First-principles data

formula & symmetry & case & functional & remark & result \\
\hline
Ru(0001) (clean surface) & - & reaction MoCl5 → MoCl4* + Cl* at a full inhibitor layer of ethanol (bound by EtOH → C2H5O* + ½ H2; 5.7 per nm²), less one molecule per cell,, 1.57 nm² cell & rev-vdW-DF2//r2SCAN+rVV10 & not checked against measurements; an unconfirmed saddle; the inhibitors move aside, over an unknown barrier & transition-state energy (relative to the separated reactants) -3.59 eV; activation barrier (from the adsorbed state) 0.56 eV; shift of the transition-state energy by the inhibitor (inhibited less uninhibited surface, each at its best site) 1.49 eV \\
amorphous InGaZnO4 & - & O atom (neighbours Ga at 1.89 Å (which has 4 O), In at 2.12 Å (6 O), Zn at 2.17 Å (4 O), In at 2.19 Å (5 O); 2.78 Å from the defect) at an O vacancy (charge 0; the missing O was bonded to 1 In, 1 Ga and 2 Zn; nearest metals In at 1.7 Å, Zn at 1.9 Å, Zn at 2.1 Å, Ga at 2.6 Å and In at 3.3 Å), 1 eV broadening, energy scale calibrated to ZnO's measured peak & LAK with a full core hole on r2SCAN geometries & such values missed their lab check; a learned potential made the glass & onset of the O K-edge absorption (where the cross-section reaches 0.25 Mb) 532.00 eV; centroid of the O K-edge absorption (over 528 to 548 eV) 538.50 eV; peak energy of the O K-edge absorption (1st of 2 peaks) 533.8 eV; peak energy of the O K-edge absorption (2nd of 2 peaks) 538.8 eV \\
bare CoSi2(111), ending in a Si-Co-Si trilayer & - & C atom (bonded to 3 H and Al; one of 2 alike) of intact adsorbed AlMe2Cl, coverage 0.91 per nm² & RPBE ΔSCF on r2SCAN+rVV10 geometries & its lab check passed, but had no case like this; at best metastable, as a reacted form is lower & core-level C 1s binding energy (from the Fermi level, calibrated to one measured line) 282.65 eV \\
Mg_5 on single-layer WSe$_{2}$ & - & lowest flat-lying form & r2SCAN+rVV10 & - & shortest Mg-Mg distance within the cluster 3.02 Å; shortest distance to a surface Se atom 2.94 Å; net Bader charge on the cluster 2.34 e; net Hirshfeld spin moment on the cluster 0.0 μB; adhesion energy against the free cluster frozen in this shape (positive if bound) 2.25 eV \\
O vacancy near the amorphous HfO$_{2}$/amorphous In$_{2}$O$_{3}$ interface & - & 6.5 Å into the amorphous In2O3 from interface 1, total charge 0, reaction: the O vacancy + H2 → 2 H on its cations & r2SCAN+rVV10 + transition-state theory with a kT/h prefactor & one path at one site in one model; more than one step, with one saddle converged; not checked against measurements & log10 of the zero-point-corrected reverse rate per second (at 125 °C) 5.1; log10 of the zero-point-corrected reverse rate per second (at 400 °C) 8.6 \\
gas-phase reaction Se(SiMe3)2 + NH3 → Se(SiMe3)(NH2) + SiHMe3 & - & - & PBE0-D3(BJ) & not checked against measurements & reaction enthalpy at 298 K 173.1 kJ/mol; reaction entropy at 298 K and 1 bar 29 J/(mol K) \\
bare Mo(110) & - & inhibitor layer of butylamine (bound by BuNH2 → C4H10N* + ½ H2), 1.54 nm² cell, 0.7 molecules per nm² & r2SCAN+rVV10 & - & mean length of the N-Mo bonds to the surface 2.18 Å; mean Bader charge of a molecule's largest adsorbed fragment -0.56 e; change in the cell's dipole moment from the uninhibited surface (positive if its positive end points outward) 0.48 e Å \\
non-crystalline HfF$_{4}$ & - & reaction HfH3* + F* → Hf vacancy + HfH3F(g) at a top Hf atom (originally bonded to 6 F), 1.39 nm² cell & r2SCAN+rVV10 & not checked against measurements; includes a rearrangement of the surface; one site of one small amorphous model & desorption energy of the etch product 3.63 eV \\
Nb_Ta substitutional defect in amorphous Ru$_{50}$Ta$_{50}$ & - & mean over sites & RPBE on r2SCAN geometries & not checked against measurements; a learned potential made the glass; only 2 sites gave a value; sites were chosen for an easy hop of the host's atom & binding energy to a neighbouring Ta vacancy (positive if they attract) 0.01 eV; barrier to hop into a neighbouring Ta vacancy 0.74 eV \\
β-Si$_{3}$N$_{4}$ & P6$_{3}$/m & substitutional C impurity at the N site, on the N site with 3 Si neighbours at a mean 1.73 Å, net spin 1 μB at charge 0 and 0 μB at charge -1, in a metastable form at charge -1 & HISS & such values missed their lab check & emission width at 0 K (electron capture at charge 0) 0.68 eV; emission width at 0 K (hole capture at charge -1) 0.67 eV \\
Rh & Fm-3m & interstitial Ar, most stable site, Ar next to 4 Rh, Ar taken from Ar gas & r²SCAN & not checked against measurements; the small cell strains the interstitial, raising its energy & solution energy (without zero-point energy) 12.42 eV; solution energy (with zero-point energy) 12.49 eV \\
hexagonal ZnO (P63mc) with Zr substituting for 2.78% of the Zn atoms (1.2×10²¹ cm⁻³) & - & periodic array of neutral dopants, at the undoped r2SCAN lattice, no spin-orbit coupling & LAK on r2SCAN geometries & not checked against measurements & number of free electrons per dopant 2 \\
gas-phase dissociation BMe2(iPr) → BMe2 + iPr & - & - & r2SCAN-D4//ωB97X-D3(BJ) & not checked against measurements & bond dissociation energy at 0 K 3.67 eV \\
amorphous SiO$_{2}$ with 4.1×10¹⁴ OH/cm² & - & reaction O-H* + Hf(NMe2)4 → O-Hf(NMe2)3* + HNMe2 (Hf(NMe2)4 = tetrakis(dimethylamido)hafnium) at a full inhibitor layer of butyl(dimethylamino)dimethylsilane (bound by SiMe2(nBu)(NMe2) + H* → SiC6H15* + C2H7N; 2.1 per nm²), less one molecule per cell,, 1.45 nm² cell & ωB97M-V//r2SCAN+rVV10 & not checked against measurements; from a constrained structure, not a true saddle; one patch of a glass that a learned potential made; the slab has a lower form & transition-state energy (relative to the separated reactants) -1.07 eV; activation barrier (from the adsorbed state) 0.08 eV \\
elementary step CH$_{2}$CH* + * → CH$_{2}$* + CH* on Ir(111) & - & - & optB88-vdW//rev-vdW-DF2 & the same calculation in rev-vdW-DF2 missed its lab check & activation barrier from the adsorbed reactant 1.21 eV \\
freestanding HfO$_{2}$ membrane with (010) faces and 6 cation layers, derived from the polar oIII polymorph (Pca2_1) & - & polar axis c, at +3% biaxial strain, bare & HSE06 on r2SCAN+rVV10 geometries & not checked against measurements; it may have no barrier to the lower form; only metastable; the k-mesh can miss a band edge & electron affinity (from the bulk band edge, mean of both faces) 2.82 eV \\
C$_{2}$H$_{2}$ on Al/Rh-terminated RhAl(110) & - & - & RPBE//rev-vdW-DF2 & the same calculation in rev-vdW-DF2 missed its lab check & adsorption energy (negative if bound) -1.70 eV; formation energy (against CH4(g) and H2(g)) 2.83 eV \\
amorphous mixed oxide of indium, gallium and zinc in the atomic proportions 3:1:2 & - & O atom (bonded to 2 In and 1 Ga at 1.82 to 2.08 Å), defect-free, quenched sample 2 & r2SCAN with semicore states & such values missed their lab check; a learned potential made the glass & quadrupole coupling C_Q of ¹⁷O 5.72 MHz \\
reaction Pt(CH2CHCH2)2(g) + SiH4(g) → PtSi(s) + 2 CH3CHCH2(g) + H2(g) & - & - & optB88-vdW//rev-vdW-DF2 & this method missed its lab check, putting depositions too far uphill & electronic reaction energy -3.32 eV; reaction free energy with each gas at 1 bar (200 °C) -3.98 eV; reaction free energy with each gas at 1 bar (300 °C) -4.14 eV; reaction free energy with each gas at 1 bar (400 °C) -4.30 eV \\
the reaction CH2OH* → CHOH* + H* on Cu(111) & - & - & harmonic transition-state theory on optB88-vdW//rev-vdW-DF2 & the same calculation in rev-vdW-DF2 missed its lab check on barriers & log10 of the forward rate constant in s⁻¹ (200 °C) 4.7; log10 of the forward rate constant in s⁻¹ (300 °C) 6.1; log10 of the forward rate constant in s⁻¹ (400 °C) 7.2; log10 of the backward rate constant in s⁻¹ (300 °C, per site at unit coverages) 9.3 \\
Si(111), with one F on each top Si atom & - & recoil ejection of SiF from the surface, kick along the outward normal to the group SiF as a whole, which has 3 Si-Si bonds to the surface and whose Si lies 1.61 Å below the highest atom, 1.15 nm² cell at 0 K, one trajectory after a recoil of 7.628 eV & r2SCAN molecular dynamics & - & magnetic moment within the SiF's atomic spheres (at 9.45 fs) 0.00 μB; magnetic moment within the SiF's atomic spheres (at 20.08 fs) 0.00 μB; magnetic moment within the SiF's atomic spheres (at 33.76 fs) 0.20 μB; magnetic moment within the SiF's atomic spheres (at 50.28 fs) 0.08 μB; magnetic moment within the SiF's atomic spheres (at 68.81 fs) 0.10 μB; magnetic moment within the SiF's atomic spheres (at 91.69 fs) 0.17 μB \\
one Rh atom on substrate-free monolayer 1H-TaS$_{2}$ with one vacant Ta site & - & where it lands & rev-vdW-DF2 & the same calculation in r2SCAN+rVV10 missed its lab check & distance from the sheet's mid-plane 2.14 Å \\
amorphous Ga-Zn oxide (Ga:Zn = 5:1) & - & O atom (of a hydroxyl; neighbours Ga at 1.90 Å (which has 4 O), Ga at 1.93 Å (5 O); H at 0.996 Å; 1.0 Å from the defect) at an O vacancy holding two H (charge +2; as one H on metal and a hydroxyl; the missing O was bonded to 2 Ga and 2 Zn; nearest metals Ga at 1.8 Å, Zn at 2.2 Å, Ga at 2.3 Å, Zn at 2.5 Å and Ga at 3.2 Å) & LAK on r2SCAN geometries & such values missed their lab check; a learned potential made the glass; the sign means little, as η is near 1 & quadrupole coupling C_Q of ¹⁷O 6.09 MHz; field-gradient asymmetry η 0.92 \\
sinoite (Si$_{2}$N$_{2}$O) & - & O-on-N antisite next to a H interstitial, charge +1, spin 1/2, about C1 symmetry, nucleus: H with 2 O at 2.34 to 2.42 Å and 2 N at 2.52 to 2.53 Å, part of the defect and with the most spin & DD-PBE0 on HSE06 geometries & this charge is never the stable one & isotropic ¹H hyperfine coupling a 1421 MHz; axial ¹H hyperfine coupling b (A∥ = a + 2b) 1.12 MHz; net spin on the atom (in its Voronoi cell) 0.856 electrons \\